Computed values

Si: silicon with 1 C and 2 In added, and 2 Si removed, structure 56371b by PBEsol => ΔE vs. initial structure -0.75 eV